Computed values

Within optB88-vdW//rev-vdW-DF2, the reaction Al(CH3)(Cp)* → Al(CH3)* + (Cp)* on Al-terminated γ-TiAl(110) (remark: the same calculation in rev-vdW-DF2 missed its lab check) is found to have an activation energy from the adsorbed reactant of 0.28 eV. the C_W defect 3.1 Å beneath the Si-terminated surface of tetragonal WSi2(112) (C moves off-site on relaxation) was studied in RPBE on rescaled rev-vdW-DF2 geometries (remark: the same calculation in rev-vdW-DF2 missed its lab check on pure metals; a host atom moved far off its site; metastable, as a structure with a displaced host atom lies lower; reference state: metastable, as a structure with a displaced host atom lies lower), where its energy of segregation from the corresponding site 5.1 Å deep to this site (negative if favorable) equals -0.90 eV. Within one-shot HSE06 on r2SCAN+rVV10 orbitals and geometries, a free-standing (100) film of 6 cation layers cut from β (C2/m) Ga2O3 (indexed on a 12.2 × 3.0 × 5.8 Å cell, 2×1 cell, with 2 HF taken up on each face per 35 Å² cell) (remark: this method missed its lab check; sensitive to the arrangement of H; the k-mesh can miss a band edge) is found to have an IP (bulk VBM, average of both sides) of 8.48 eV. Within scalar-relativistic CCSD(T), the H–Ta pair (neutral atoms, isolated) (lowest-energy state found, with respect to the isolated atoms) (remark: not checked against measurements) is found to have a V(r = 0.3 Å) of 491.1 eV, a V(r = 0.35 Å) of 336.1 eV and a V(r = 0.4 Å) of 238.4 eV. Within HSE06, a Si dangling bond (backed by three O) near the interface of SiO2 on Si(001) (model 2) (2.6 Å into the amorphous SiO2 from interface 1, total charge +1, reaction: Si-H + H on an anion → bare Si + H2) (remark: one path at one site in one model; this method missed its lab check) is found to have an energy of the transition state with respect to a lone neutral dangling bond, a free H2 molecule and a hole at the Si VBM of 0.16 eV and a final-state energy relative to the isolated neutral dangling bond, gas-phase H2 and a hole at the Si VBM of -0.15 eV. CH3CHCH adsorbate on CoSi2(111), Si-terminated was studied in rev-vdW-DF2, where its shortest C-Si distance (adsorbate C, surface Si) equals 1.85 angstrom, its shortest C-Co distance (adsorbate C, surface Co) equals 2.04 angstrom, its C–H bond length in the adsorbate equals 1.10 angstrom and its r_max(C–C), adsorbate-internal bonds equals 1.51 angstrom. Within r2SCAN+rVV10, B/Y co-substituted wurtzite AlN with cation-site fractions of 8.33% B and 8.33% Y (fully relaxed, single Al40B4Y4N48 SQS) (remark: this method missed its lab check) is found to have an ε∞ (E ⊥ c) of 4.59 and an ε∞ parallel to c of 4.69. An In atom (neighbours O at 2.04, 2.07, 2.16, 2.19 and 2.28 Å; nearest metal In at 3.07 Å; 2.52 Å from the defect) at an O vacancy (charge +1; the missing O was bonded to 2 In and 2 Ga; nearest metals Ga at 1.8 Å, In at 2.5 Å, Ga at 2.6 Å, In at 2.8 Å and Ga at 3.4 Å) in amorphous InGaO_x (In/Ga = 2/1) was studied in r²SCAN (remark: a learned potential made the glass; it may ionize in a larger cell; this form is never the stable one in HSE06), where its s-channel spin population in the atom's projector augmented-wave sphere equals 0.007 electrons, its p-orbital spin population in the atom's PAW sphere equals 0.007 electrons and its on-site d spin population (PAW sphere) equals 0.006 electrons.